Computed values

bixbyite In<sub>2</sub>O<sub>3</sub>, O<sub>i</sub>, q = +2, point group C1 by HSE06 at r2SCAN's lattice => mean distance from O to 2 O neighbours (for the defect's O) 1.411 Å
beta-Ga<sub>2</sub>O<sub>3</sub>, O<sub>i</sub>–O<sub>i</sub> center, q = +2, 3-coordinate O site, point group C1 by RPBE at r2SCAN's lattice => mean distance from O to 2 O neighbours (for the other of the defect's two O) 1.437 Å, mean distance from O to 2 O neighbours (for one of the defect's two O) 1.439 Å
monoclinic ZrO<sub>2</sub> (P2<sub>1</sub>/c), Ti<sub>Zr</sub>–O<sub>i</sub> center, q = +2, point group C1 by HSE06 at r2SCAN's lattice => mean distance from O to 2 O neighbours (for the defect's O) 1.428 Å